Simulation summary

In7GaAs8 in P2, Ge substituting for As (site 4 of 4), 1 in 16 by DFT (r2SCAN) -> energy of substitution 1.3 eV
(100)-oriented Al₅AsSb₄ surface in Imm2, 8.6-Å-thick slab by HSE12s+SOC -> conduction band minimum below the vacuum level 4.1 eV